Calculated properties

PBEsol predicts that the (11-20) surface of Mg4PtPdGe2 [P-6m2] (6.6 Å film) has a density of states N(E) averaged over approximately E_F ± 0.2 eV of 0.444 states/eV per atom.

r2SCAN+rVV10 predicts that the Y₂CoAl₄Ge₂ (1 0 1) surface [I4/mmm, #139] (8.0 Å thick film) has a density of states N(E) averaged over approximately E_F ± 0.2 eV of 0.577 states/eV per atom.

HSE06 gives the AgCu₂Al₂ (1 0 0) surface [P4/mbm, #127] (10.7 Å thick film) a density of states N(E) averaged over approximately E_F ± 0.2 eV of 0.151 states/eV per atom.

BLYP predicts that the SrPdP (11-20) surface [P-6m2, #187] (10.2 Å thick film) has a density of states N(E) averaged over approximately E_F ± 0.2 eV of 0.588 states/eV per atom.

LDA predicts that the (100) surface of CrIr2Rh [I-4m2] (7.5 Å film) has a density of states N(E) averaged over approximately E_F ± 0.2 eV of 1.310 states/eV per atom, a degree of spin polarisation around E_F of 24.42 % and a largest single-site spin moment (m_max) of 3.035 μ_B.

HSE03 gives the MnRhNiGa (1 1 0) surface [F-43m, #216] (6.2 Å thick film) a density of states N(E) averaged over approximately E_F ± 0.2 eV of 0.347 states/eV per atom, a degree of spin polarisation around E_F of 16.02 % and a largest single-site spin moment (m_max) of 4.378 μ_B.

HSE06 gives the La₂NiGaSi₂ (0 1 0) surface [Imm2, #44] (4.2 Å thick film) a density of states N(E) averaged over approximately E_F ± 0.2 eV of 0.390 states/eV per atom.

PBEsol predicts that LaZnSi [P-6m2, #187] has a density of states N(E) averaged over approximately E_F ± 0.2 eV of 0.892 states/eV per atom and an average Fermi velocity of 2.850 10⁵ m/s.

BEEF-vdW predicts that a film, in (001) orientation, of YCoAl₂ (around 14 angstroms thick, outermost aluminum swapped out for silicon) has a density of states N(E) averaged over approximately E_F ± 0.2 eV of 0.676 states/eV per atom.

r²SCAN predicts that the Ta₂NbCN₂ (11-20) surface [P3m1, #156] (5.9 Å thick film) has a density of states N(E) averaged over approximately E_F ± 0.2 eV of 0.519 states/eV per atom.

r²SCAN gives a film, in (110) orientation, of PdNi₄ (roughly 9 Å in thickness, a {100} face of the cubic parent, outermost palladium substituted with platinum) a density of states N(E) averaged over approximately E_F ± 0.2 eV of 1.230 states/eV per atom, a degree of spin polarisation around E_F of -73.65 % and a largest single-site spin moment (m_max) of 0.869 μ_B.

r2SCAN+rVV10 predicts that the Sc₃RhCo₂Ge₃ (0 1 0) surface [Amm2, #38] (22.1 Å thick film) has a density of states N(E) averaged over approximately E_F ± 0.2 eV of 0.590 states/eV per atom.

HSE06 gives the Ir₂RhCo₃ (11-20) surface [P3m1, #156] (3.9 Å thick film) a density of states N(E) averaged over approximately E_F ± 0.2 eV of 0.352 states/eV per atom, a degree of spin polarisation around E_F of 12.57 % and a largest single-site spin moment (m_max) of 2.284 μ_B.

r²SCAN gives the TaCo₆Al₅ (0 1 0) surface [Cmmm, #65] (6.1 Å thick film) a density of states N(E) averaged over approximately E_F ± 0.2 eV of 0.383 states/eV per atom, a degree of spin polarisation around E_F of 12.27 % and a largest single-site spin moment (m_max) of 1.144 μ_B.

PBEsol gives the LaHfAs₂ (10-10) surface [R-3m, #166] (9.2 Å thick film) a density of states N(E) averaged over approximately E_F ± 0.2 eV of 0.570 states/eV per atom.

HSEsol gives the Hf₂CSn (11-20) surface [R3m, #160] (4.9 Å thick film) a density of states N(E) averaged over approximately E_F ± 0.2 eV of 0.454 states/eV per atom.